Simulation summary

| crystal | space group | theory | result |
|---|---|---|---|
| Y4GaTe2S | P2/m | r²SCAN+rVV10 | interband ε2 (0.5 eV) 9.5; interband ε2 (0.75 eV) 15; interband ε2 (1 eV) 18; interband ε2 (1.25 eV) 13; interband ε2 (1.5 eV) 12; interband ε2 (2 eV) 7.8 |
| Ti2TaB4 | Immm | DFT-r2SCAN | interband ε2 (0.5 eV) 26; interband ε2 (0.75 eV) 29; interband ε2 (1 eV) 29; interband ε2 (1.25 eV) 28; interband ε2 (1.5 eV) 26; interband ε2 (2 eV) 21 |
| Ba2Mg6Si3 | P-62m | DFT-r2SCAN | interband ε2 (3 eV) 17; interband ε2 (5 eV) 4.3 |
| Ta3GaC | Cmcm | DFT-r2SCAN | interband ε2 (0.5 eV) 47; interband ε2 (0.75 eV) 39; interband ε2 (1 eV) 33; interband ε2 (1.25 eV) 29; interband ε2 (1.5 eV) 25; interband ε2 (2 eV) 22 |
| NiRu2Ir3 | P2_1/m | DFT-r2SCAN | interband ε2 (0.5 eV) 231; interband ε2 (0.75 eV) 161; interband ε2 (1 eV) 122; interband ε2 (1.25 eV) 82; interband ε2 (1.5 eV) 61; interband ε2 (2 eV) 42 |
| BaCu4Al2 | I4/mcm | DFT-r2SCAN | interband ε2 (3 eV) 11; interband ε2 (5 eV) 4.9 |
| Sc6SnAs2Te3 | C2/m | DFT-r2SCAN | interband ε2 (0.5 eV) 13; interband ε2 (0.75 eV) 6.9; interband ε2 (1 eV) 9.6; interband ε2 (1.25 eV) 12; interband ε2 (1.5 eV) 12; interband ε2 (2 eV) 10 |
| WMo | Cmmm | DFT-r2SCAN | interband ε2 (0.5 eV) 19; interband ε2 (0.75 eV) 24; interband ε2 (1 eV) 20; interband ε2 (1.25 eV) 17; interband ε2 (1.5 eV) 20; interband ε2 (2 eV) 29 |
| AuNb2S6 | C2/m | r²SCAN+rVV10 | interband ε2 (0.5 eV) 17; interband ε2 (0.75 eV) 12; interband ε2 (1 eV) 8.0; interband ε2 (1.25 eV) 7.3; interband ε2 (1.5 eV) 5.4; interband ε2 (2 eV) 5.7 |
| Ca2PtGe3 | Cm | DFT-r2SCAN | interband ε2 (0.5 eV) 26; interband ε2 (0.75 eV) 31; interband ε2 (1 eV) 26; interband ε2 (1.25 eV) 30; interband ε2 (1.5 eV) 23; interband ε2 (2 eV) 22 |
| AgZn4Ga | C2/c | DFT-r2SCAN | interband ε2 (3 eV) 9.6; interband ε2 (5 eV) 1.9 |
| Hf2Ru5B2As | P4/mbm | DFT-r2SCAN | interband ε2 (3 eV) 22; interband ε2 (5 eV) 13 |